Calculated properties

tetragonal CoPt(001) on a tetragonal Cu2CdSiTe4(001) substrate by r2SCAN+rVV10 with HSE06 band edges (remark: this method failed a lab check: a barrier's change between two metals on one substrate) => electron barrier 0.81 eV, hole barrier 0.33 eV
1L-PtSeTe/1L-PtSSe by r2SCAN+rVV10 => binding energy 14.89 meV/Å², spacing 3.629 Å, interface dipole -0.138 eV
titanium dioxide (110) [P42/mnm]/cubic boron nitride (110) heterojunction by r2SCAN+rVV10 with HSE06 band edges => valence offset (film less substrate) -0.96 eV, conduction offset (film less substrate) -3.38 eV
gallium antimonide/InPSb (Sb fraction 0.1875) heterojunction grown on GaSb(110) by HSE06+SOC => electron barrier from the first layer into the second -0.646 eV, hole barrier from the first layer into the second 0.617 eV, calculated first layer's gap 0.593 eV, calculated second layer's gap 0.564 eV
ErSb on AlN(000-1) by r2SCAN with HSE06 band edges (remark: this method failed its lab check; 4f levels left out) => electron barrier 2.01 eV, hole barrier 3.60 eV
tetragonal ditantalum silicide (101) on monoclinic neodymium disulfide (100) by r2SCAN+rVV10 => shortest distance across 2.42 Å, interface dipole -0.58 eV
Ca on diamond(111) by r2SCAN meta-GGA => interface energy 2.76 J/m²
β-(Al0.375Ga0.625)2O3/β-AlIn0.25Ga0.75O3 heterojunction grown on β-AlIn0.25Ga0.75O3(−201) by a dielectric-dependent hybrid+SOC => electron barrier from the first layer into the second 0.062 eV, calculated first layer's gap 5.784 eV, calculated second layer's gap 5.769 eV
orthorhombic bismuth trifluoride (100) on tetragonal barium peroxide (110) by r2SCAN+rVV10 => work of separation 0.72 J/m², shortest distance across 2.25 Å, interface dipole 2.16 eV
tetragonal hafnium silicate (101)/cubic gallium phosphide (110) heterojunction by r2SCAN+rVV10 with HSE06 band edges => valence offset (film less substrate) -2.13 eV, conduction offset (film less substrate) 2.95 eV
titanium disilicide (010) [Cmcm] on hexagonal indium nitride (10-10) by r2SCAN+rVV10 => shortest distance across 1.92 Å, interface dipole -0.77 eV
orthorhombic cobalt sulfarsenide (010) on cubic platinum diphosphide (100) by r2SCAN+rVV10 => work of separation 2.86 J/m², shortest distance across 2.25 Å, interface dipole -0.28 eV
niobium diselenide/ML h-BN junction by r2SCAN+rVV10 => unrelaxed work of separation 0.270 J/m², spacing 3.442 Å, work function of the contact 5.778 eV, change of vacuum level on adding the sheet -0.197 eV
a-Mg0.6Al0.4O1.2 on gallium nitride by r2SCAN with hybrid band edges (remark: a learned potential made the glass) => hole barrier 1.865 eV
tetragonal molybdenum dioxide (101) on cubic trichromium silicide (111) by r2SCAN+rVV10 => work of separation 3.80 J/m², shortest distance across 1.79 Å
orthorhombic antimony trisulfide (100)/orthorhombic yttrium fluoride (010) heterojunction by r2SCAN+rVV10 with HSE06 band edges => valence offset (film less substrate) 4.43 eV, conduction offset (film less substrate) -4.10 eV
tantalum nitride (10-11) [P-62m] on orthorhombic zirconium digermanide (010) by r2SCAN+rVV10 => shortest distance across 2.22 Å
Sn in place of Si at the interface of PtSi(001) on Si(001), 0.84×10¹⁴ per cm² by HSE06 hybrid DFT (remark: an idealized interface; the same calculation in r2SCAN failed its lab check) => segregation energy (from the interior of Si) -0.84 eV, segregation energy (from the interior of PtSi) -1.02 eV, partition energy (inside PtSi less inside Si) 0.18 eV, shift of the electron barrier (doped less clean) -0.02 eV
Pnma PtSi(011) on Fm-3m Cu(111) by r2SCAN+rVV10 => work of separation 2.77 J/m², shortest distance across 2.21 Å, contact potential 0.10 eV
P6/mmm YSi2(10-10) on F-43m GaP(110) by r2SCAN+rVV10 (remark: this method failed a lab check: work of separation) => work of separation 0.83 J/m²
tetragonal lanthanum oxyfluoride (001) on hexagonal molybdenum mononitride (10-10) by r2SCAN+rVV10 (remark: an idealized interface; this method failed its lab check) => inverse interface capacitance with relaxed ions 1.6 m²/F, added equivalent oxide thickness with relaxed ions 0.6 Å
NiSi(001) film on Si(001) substrate, Pd on the Ni site at the interface, sheet concentration of 1.12×10¹⁴ atoms/cm² by HSE06 hybrid DFT (remark: an idealized interface; the same calculation in r2SCAN failed its lab check) => shift of the electron barrier (doped less clean) -0.02 eV
barium titanate/LaSc0.25In0.75O3 heterojunction grown on BaTiO3(001) by a dielectric-dependent hybrid+SOC => hole barrier from the first layer into the second -0.017 eV, calculated first layer's gap 3.187 eV, calculated second layer's gap 5.525 eV
gallium nitride (0001) covered by dicalcium nitride by r2SCAN with HSE06 band edges (remark: this method failed its lab check) => electron barrier 1.55 eV, hole barrier 1.61 eV
BL LaOBr by r2SCAN+rVV10 (remark: this method failed a lab check: normal stiffness) => normal stiffness 56.0 GPa/nm
film of Sb3Mn on a-ZrO2 by r2SCAN with HSE06 band edges (remark: a learned potential made the glass; doubtful) => hole barrier 3.461 eV
a-Al0.5Sc0.5O0.91N0.39 on 4H-SiC by r2SCAN with hybrid band edges (remark: a learned potential made the glass) => hole barrier 1.025 eV
Fm-3m Pt(111) on R-3 ZnPdF6(01-12) by r2SCAN+rVV10 with HSE06 band edges (remark: this method failed a lab check: a barrier's change between two metals on one substrate) => electron barrier 0.65 eV, hole barrier 3.25 eV
zinc selenide (001) covered by hafnium carbide by r2SCAN meta-GGA => interface energy -0.24 J/m²
1L-Mo0.75W0.25Se2/1L-MoSSe by r2SCAN+rVV10 with HSE06 band edges => electron barrier from the lower sheet into the upper -0.090 eV
hexagonal molybdenum phosphide (0001) on rhombohedral RbSmO2(0001) by r2SCAN+rVV10 => shortest distance across 3.29 Å, interface dipole 4.63 eV
germanium(001) covered by hafnium diboride by r2SCAN meta-GGA => interface energy 2.02 J/m²